Simulation summary

At the r2SCAN+U shifted to the HSE06 gap level, BaFe2P2O8 in P3_121, no. 152 shows a refractive index at 589 nm (across c) of 1.65 and a refractive index at 589 nm (along c) of 1.67.
According to r2SCAN+rVV10 shifted to the HSE06 gap, C9H16N3O2P in P21 has a refractive index at 589 nm (at 30° from c) of 1.70, a refractive index at 589 nm (at 20° from a) of 1.74 and a refractive index at 589 nm (along b) of 1.75.